amorphous Ni59Ta41 / DFT-r2SCAN (remark: a learned potential made the glass) / volumetric mass density 13.27 g/cm^3 / ⟨CN⟩ 12.3 / mean bond length 2.687 Å / formation energy per atom -0.136 eV/atom
amorphous Al₂O₃-HfO₂-Y₂O₃-SrO (43.3 mol% HfO₂, 7.5 mol% SrO and 4.5 mol% Y₂O₃, balance Al₂O₃) / r2SCAN+rVV10 (remark: a learned potential made the glass) / volumetric mass density 5.568 g/cm^3 / Young modulus 145 GPa / avg. CN of cations 5.40 / mean bond length 2.006 Å / formation energy per atom -3.44 eV/atom
amorphous Si78B22 oxynitride with 45% N / r2SCAN+rVV10 (remark: a learned potential made the glass) / volumetric mass density 2.519 g/cm^3 / Young modulus 123 GPa / avg. CN of cations 3.74 / mean bond length 1.638 Å / formation energy per atom -1.93 eV/atom
amorphous La₂O₃-HfO₂-Y₂O₃ (45 mol% HfO₂ and 10.1 mol% Y₂O₃, balance La₂O₃) / r2SCAN+rVV10 (remark: a learned potential made the glass) / volumetric mass density 6.955 g/cm^3 / Young modulus 97.4 GPa / avg. CN of cations 6.47 / mean bond length 2.352 Å / formation energy per atom -3.75 eV/atom